Computed values

r2SCAN meta-GGA predicts that Ca6SnPbO2 in Fm-3m (remark: doubtful: it includes the strain energy of another functional's geometry) has a formation energy from the elements of -1.8 eV atom⁻¹. SevenNet-0 (machine-learned potential) predicts that Al2B2N3As in Pmm2 (remark: doubtful: it includes the strain energy of another functional's geometry) has a formation energy from the elements of -0.1 eV atom⁻¹. GGA-PBEsol predicts that cubic SrRuO3 in Pm-3m (remark: doubtful) has a formation energy from the elements of -1.8 eV atom⁻¹. PET-OMat-S (machine-learned potential) gives Au3Cu3Sn2 in P-6m2 a formation energy from the elements of 0.0 eV atom⁻¹.